1. Ti2ZrZn [P4mm]: MACE-MPA-0 (machine-learned potential) shear modulus (Hill average) 35.93 GPa, Young's modulus (Hill average) 96.29 GPa, elastic constant C11 150.9 GPa, elastic constant C12 54.80 GPa, elastic constant C13 94.07 GPa, elastic constant C33 113.7 GPa